Simulation summary

[r2SCAN+rVV10] Ba2LaS3 in C2/m: λ at the reflectance dip = 620 nm, reflectance R(λ_dip) = 5 %
[r²SCAN] Ga₂Co₄Mn₂C in I4/mmm: λ at the reflectance dip = 740 nm, reflectance R(λ_dip) = 46 %